Simulation summary

We ran HSE06 on CuHg2BS4 (I-42m) and found that its calculated band-gap energy is 1.40 eV.

When the Te_As defect in BeSiAsP (No. 9) is calculated with a hydrogen-like model (on r2SCAN's band mass) (remark: a hydrogen-like estimate), the donor ionisation energy EC − ED calculated with HSE06 is 0.04 eV and the deepest defect level from the nearest band edge (HSE06) is 0.04 eV.

When the N_i defect in ferroelectric orthorhombic ZrO2 is calculated with the study of a defect (r2SCAN, against HSE06's band edges), the energy of formation of the defect with the Fermi energy at the gap centre, in the growth limit that favours it is 5.38 eV and the interstitial formation energy at mid-gap (elemental reference) is 4.35 eV.

We ran r2SCAN on Pd3Cu (No. 139) and found that its E_f is -0.06 eV atom⁻¹.

We ran derived from HSE06, and from the study of self-trapping (r2SCAN, with the carrier's self-interaction removed), with any spin-orbit correction on Al2SeS2 (No. 9) and found that its calculated conduction band minimum relative to the small hole polaron level, with any spin-orbit correction to Eg is 2.56 eV.

When CaGeO3 (No. 63) is calculated with G0W0@r2SCAN, the quasi-particle gap from single-shot GW is 5.34 eV.

When Sc3C2 (No. 166) is calculated with r2SCAN+D4, the calculated band-gap energy is 0.00 eV.

We ran the study of a defect in HSE06 (with r2SCAN's lattice and size correction) on the N_i defect in scheelite ScVO4 and found that its donor ionisation energy EC − ED calculated with HSE06 is 1.65 eV and its defect acceptor ionization energy EA − EV calculated with HSE06 is 2.45 eV.

We ran HSE06 on Ga2O3 (No. 206) and found that its net spin moment is 0.00 Bohr magnetons per atom.

When CsCl-type LaZn (No. 221) is calculated with r2SCAN+rVV10, the compression modulus is 51 GPa.

We ran r2SCAN on the HfTi2N (20-23) surface (No. 194) and found that its γ_surf is 2.11 J/m2.

We ran r2SCAN+rVV10 on Ta2Pt3S8 (Pbam) and found that its elastic shear modulus is 28 GPa and its Young modulus is 69 GPa.

When V3GaH3 (No. 223) is calculated with r2SCAN, the E_f is -0.29 eV atom⁻¹.

When Er2TeO6 (No. 136) is calculated with HSE06, the V/N is 13.2 A^3/atom.

When SrTl2 (P63/mmc) is calculated with r2SCAN, the compression modulus is 34 GPa.

We ran r2SCAN on Cu6MgS6 (No. 166) and found that its formation energy of the most stable exchange antisite pair is 0.51 eV.

When the BiScSe3 (001) surface (No. 62) is calculated with the study of adsorption in HSE06+D4 (starting from r2SCAN+rVV10's structures), the HSE06-D4 adsorption energy of H2O is -0.53 eV.

We ran r2SCAN on the wolframite-type ScNbO4 (11-1) surface and found that its γ_surf is 1.06 J/m2.

When Bi3Ta13O36 (No. 1) is calculated with r2SCAN, the largest atom-resolved magnetic moment is 0.80 μB, the μ_0M_s is 0.00 T and the energy change from FM to the most stable non-FM ordering is -1 meV per magnetic atom.

We ran r2SCAN on Lu2AuZn (No. 225) and found that its compression modulus is 91 GPa.

We ran r2SCAN+rVV10 on CdIn2GeAs4 (No. 82) and found that its V/N is 26.5 A^3/atom.

We ran r2SCAN on HfOsSi (Ima2) and found that its V/N is 15.6 A^3/atom.

We ran r2SCAN on the v_Si (q = 0) defect in Sn6SiO8 (No. 216) (Si-rich) and found that its energy of formation is 9.45 eV.

When LiZr8Nb7C16 (No. 2) is calculated with r2SCAN, the net spin moment is 0.00 Bohr magnetons per atom.